{"formula": "orthorhombic Cs2MoO4", "xc": "r2SCAN meta-GGA", "depth of the self-trapped hole's level [eV]": 2.72, "hole self-trapping energy [eV]": 0.89}
{"formula": "mullite-type Bi2Al4O9", "xc": "r2SCAN meta-GGA", "depth of the self-trapped hole's level [eV]": 1.74, "hole self-trapping energy [eV]": 0.55}
{"formula": "trigonal SrAl2Ge2O8", "sg": "P-3", "xc": "r2SCAN meta-GGA", "depth of the self-trapped hole's level [eV]": 2.93, "hole self-trapping energy [eV]": 1.258}
{"formula": "rhombohedral NH4(HF)3F", "sg": "R3c", "xc": "r2SCAN+rVV10", "depth of the self-trapped hole's level [eV]": 6.20, "hole self-trapping energy [eV]": 2.721}
{"formula": "alpha-Si3N4", "sg": "P31c", "xc": "r2SCAN meta-GGA", "depth of the self-trapped hole's level [eV]": 0.86, "hole self-trapping energy [eV]": 0.291}
{"formula": "orthorhombic La2SiO4Se", "sg": "Pbcm", "xc": "r2SCAN meta-GGA", "depth of the self-trapped hole's level [eV]": 1.40, "hole self-trapping energy [eV]": 0.402}
{"formula": "scheelite-type RbTcO4", "sg": "I41/a", "xc": "r2SCAN meta-GGA", "depth of the self-trapped hole's level [eV]": 2.16, "hole self-trapping energy [eV]": 0.781}
{"formula": "tetragonal Bi3O2S3", "sg": "I4/mmm", "xc": "r2SCAN+rVV10", "depth of the self-trapped hole's level [eV]": 0.25, "hole self-trapping energy [eV]": 0.021}
{"formula": "eitelite Na2Mg(CO3)2", "xc": "r2SCAN meta-GGA", "depth of the self-trapped hole's level [eV]": 2.45, "hole self-trapping energy [eV]": 1.146}
{"formula": "hexagonal Mg3BN3", "sg": "P63/mmc", "xc": "r2SCAN+rVV10", "depth of the self-trapped hole's level [eV]": 0.83, "hole self-trapping energy [eV]": 0.218}
{"formula": "monoclinic LiYb2Cl5 (lithium ytterbium chloride)", "sg": "C2/c", "xc": "r2SCAN+rVV10", "depth of the self-trapped hole's level [eV]": 0.79, "hole self-trapping energy [eV]": 0.38, "hole hopping barrier [eV]": 0.035}
{"formula": "thortveitite-type In2Si2O7", "xc": "r2SCAN meta-GGA", "depth of the self-trapped hole's level [eV]": 2.25, "hole self-trapping energy [eV]": 0.91}
{"formula": "triclinic Al10Ge2O19", "sg": "P1", "xc": "r2SCAN meta-GGA", "depth of the self-trapped hole's level [eV]": 2.91, "hole self-trapping energy [eV]": 1.247}
{"formula": "calcio-olivine (Ca2SiO4)", "xc": "r2SCAN meta-GGA", "depth of the self-trapped hole's level [eV]": 2.14, "hole self-trapping energy [eV]": 0.75, "depth of the level of a hole self-trapped on O [eV]": 2.14}
{"formula": "tetragonal Mg2NF", "sg": "I41/amd", "xc": "r2SCAN+rVV10", "depth of the self-trapped hole's level [eV]": 1.25, "hole self-trapping energy [eV]": 0.32}
{"formula": "K2Y2B2P4O16(OH)2", "sg": "P-1", "xc": "r2SCAN meta-GGA", "depth of the self-trapped hole's level [eV]": 3.42, "hole self-trapping energy [eV]": 1.076}
{"formula": "cubic Sc3Al5O12 (scandium aluminum oxide)", "sg": "Ia-3d", "xc": "r2SCAN meta-GGA", "depth of the self-trapped hole's level [eV]": 2.48, "hole self-trapping energy [eV]": 0.816}
{"formula": "olivine-type LiScSiO4", "xc": "r2SCAN meta-GGA", "depth of the self-trapped hole's level [eV]": 2.12, "hole self-trapping energy [eV]": 0.804}
{"formula": "monoclinic SrGa2O4 (strontium gallium oxide)", "sg": "P21/c", "xc": "r2SCAN meta-GGA", "depth of the self-trapped hole's level [eV]": 2.88, "hole self-trapping energy [eV]": 1.203}
{"formula": "Rb2C2O4", "sg": "Pbam", "xc": "r2SCAN meta-GGA", "depth of the self-trapped hole's level [eV]": 3.29, "hole self-trapping energy [eV]": 1.312}
{"formula": "Na6ZnZr3Si2O8(PO4)4", "sg": "P1", "xc": "r2SCAN+rVV10", "depth of the self-trapped hole's level [eV]": 2.55, "hole self-trapping energy [eV]": 1.119}
{"formula": "cubic Y3In5O12 (yttrium indium oxide)", "sg": "Ia-3d", "xc": "r2SCAN meta-GGA", "depth of the self-trapped hole's level [eV]": 1.43, "hole self-trapping energy [eV]": 0.44, "depth of the level of a hole self-trapped on O [eV]": 1.43}
{"formula": "tetragonal ZnAl2GeN4", "sg": "I-42m", "xc": "r2SCAN meta-GGA", "depth of the self-trapped hole's level [eV]": 0.47, "hole self-trapping energy [eV]": 0.07}
{"formula": "scheelite-type ThGeO4", "xc": "r2SCAN meta-GGA", "depth of the self-trapped hole's level [eV]": 1.91, "hole self-trapping energy [eV]": 0.661}